First-principles data

compound, case, functional, remark, result
zinc blende AlN with O on 12.5% of the anion sites and compensating vacancies on 4.17% of the cation sites, "Al₄₆N₄₂O₆ supercell, zero stress", r2SCAN meta-GGA, not checked against measurements, lattice constant a 4.363 Å
Mg/Ta co-substituted wurtzite AlN with cation-site fractions of 4.17% Mg and 2.08% Ta, "σ = 0, single SQS configuration, Al₄₅Mg₂TaN₄₈", r2SCAN meta-GGA, not checked against measurements, lattice constant a 3.127 Å; lattice constant c 4.992 Å
"hexagonal AlN (layered, sheets fixed flat) with an average Sc cation-site occupancy of 16.7% and the dopants limited to every second layer perpendicular to c", "Al₄₀Sc₈N₄₈ supercell, zero stress", DFT (PBEsol), -, lattice constant a 3.370 Å; lattice constant c 4.210 Å
anatase cell of 8 TiO₂ units in which tantalum replaces 2 of the titanium atoms and nitrogen replaces 2 of the oxygen atoms, "most stable configuration found, fully relaxed cell, P2221 symmetry, ideal anatase axes with a ≤ b", DFT (PBEsol), not checked against measurements, "a 3.813 Å; length of lattice vector b 3.813 Å; lattice parameter c 9.706 Å; cell volume per formula unit 35.28 Å^3; maximum absolute deviation of the lattice angles α, β, γ from 90° 0.1 deg"
polar orthorhombic (Pca21) ZrO₂ with Ge on 6.25% of the cation sites, "film orientation (001), +2% biaxial strain, Zr₃₀Ge₂O₆₄ simulation cell, one quasi-random structure", r2SCAN+rVV10, not checked against measurements, lattice constant a 5.402 Å; unit-cell dimension along the b axis 5.143 Å; lattice constant c 5.012 Å
Pca2₁ ZrO₂ with Ca on 3.12% and Nb on 6.25% of the cation sites, "σ = 0, single SQS configuration, Zr₂₉Nb₂CaO₆₄", DFT (PBEsol), not checked against measurements, lattice constant a 5.257 Å; unit-cell dimension along the b axis 5.046 Å; lattice constant c 5.071 Å
perovskite-structured SrTiO₃, "biaxially strained (111) film, ε = -0.5%, space group P-1, pseudo-cubic frame with a ≤ b ≤ c", DFT-LDA, not checked against measurements, "a 3.839 Å; length of lattice vector b 3.840 Å; lattice parameter c 3.860 Å; cell volume per formula unit 56.89 Å^3; average cation–anion–cation bond angle between linked octahedra 170.4 deg; maximum absolute deviation of the lattice angles α, β, γ from 90° 0.5 deg"
rocksalt MgO, "(111) film at 0% biaxial strain, space group Fm-3m, pseudocubic axes a ≤ b ≤ c", r2SCAN+rVV10, not checked against measurements, a 4.187 Å; length of lattice vector b 4.187 Å; lattice parameter c 4.187 Å; cell volume per formula unit 18.35 Å^3